Calculated properties

With PET-OMat, by classical dynamics, we obtain for U4BC3 in C2/m (temperature: 1600) a mean αL (300–1600 K) from uMLIP molecular dynamics of 7.7 10⁻⁶/K.
Calculations on U4FeSi3 in I4/mcm (temperature: 1600) with PET-OMat, by classical dynamics yield a mean αL (300–1600 K) from uMLIP molecular dynamics of 11.0 10⁻⁶/K.
Calculations on tetragonal Nb₅Si₃ in I4/mcm, no. 140 (temperature: 1600) with PET-MAD yield a mean αL (300–1600 K) from uMLIP molecular dynamics of 8.9 10⁻⁶/K and an axial CTE anisotropy α_max − α_min (300–1600 K, universal MLIP MD) of 5.8 10⁻⁶/K.
Calculations on tetragonal ThTi₂Si₂C in P4/mmm, no. 123 (temperature: 1600) with PET-MAD yield a mean αL (300–1600 K) from uMLIP molecular dynamics of 10.3 10⁻⁶/K and an axial CTE anisotropy α_max − α_min (300–1600 K, universal MLIP MD) of 4.6 10⁻⁶/K.